Simulation summary

r2SCAN meta-GGA predicts that YCo2Sn2 in P21/m has a Drude plasma energy ħΩ_p of 2.45 eV, a v_F,rms of 2.69 ×10⁵ m/s, a product of resistivity and mean free path of 24.0 ×10⁻¹⁶ Ω m², a lowest plasma frequency ω_p of 1.67 eV, a largest principal value of ω_p of 3.40 eV and a ρλ product along the best axis of 13.0 ×10⁻¹⁶ Ω m².

r2SCAN meta-GGA predicts that La2NiIn8 in P4/mmm, tetragonal has a Drude plasma energy ħΩ_p of 4.37 eV, a v_F,rms of 6.37 ×10⁵ m/s, a product of resistivity and mean free path of 18.0 ×10⁻¹⁶ Ω m², a lowest plasma frequency ω_p of 3.23 eV, a largest principal value of ω_p of 4.84 eV and a ρλ product along the best axis of 15.0 ×10⁻¹⁶ Ω m².

r2SCAN meta-GGA gives La5IrSn2 in Pbam, orthorhombic a Drude plasma energy ħΩ_p of 1.76 eV, a v_F,rms of 2.06 ×10⁵ m/s, a product of resistivity and mean free path of 35.8 ×10⁻¹⁶ Ω m², a lowest plasma frequency ω_p of 1.41 eV, a largest principal value of ω_p of 2.07 eV and a ρλ product along the best axis of 27.4 ×10⁻¹⁶ Ω m².

r2SCAN+rVV10 predicts that La9Sb5O5 in P4/n has a Drude plasma energy ħΩ_p of 2.01 eV, a v_F,rms of 3.55 ×10⁵ m/s, a product of resistivity and mean free path of 46.6 ×10⁻¹⁶ Ω m², a lowest plasma frequency ω_p of 1.20 eV, a largest principal value of ω_p of 2.31 eV and a ρλ product along the best axis of 36.7 ×10⁻¹⁶ Ω m².